Computed values

At the r²SCAN level, Ti4Co7Ge6 (Im-3m) (at 1.5 GPa) shows a computed band gap of 0.00 eV.
According to GGA-PBEsol, NaLiNb2O6 (R3) (+3.6% biaxial strain in the (0001) plane, other dimensions held) has a computed band gap of 2.99 eV.
At the WC level, Co2PdPtCu4 (P4mm, #99) (at p = 15 GPa) shows a computed band gap of 0.00 eV.
According to GFN1-xTB (tight binding), GeSi3C3Sn (P3m1, #156) (at p = 9 GPa) has a computed band gap of 0.00 eV.
At the GGA-PBEsol level, ordered Ge0.25Si0.75O2 (C2, #5) (-2.4% (001) biaxial strain) shows a computed band gap of 4.80 eV.
When TiNi2Sn (Fm-3m) is measured, the band gap is 0 eV (Heusler, a metal, no gap). According to LAK, TiNi2Sn (Fm-3m) has a computed band gap of 0.00 eV.
According to HSE, a 2D sheet of ZrSnS4 (at the lattice parameters of ZrSnSe4) has a computed band gap of 1.24 eV.
At the GGA-PBEsol level, a 2D sheet of Pt3Se4Te2 (biaxial strain ε_∥ = +2%) shows a computed band gap of 0.00 eV.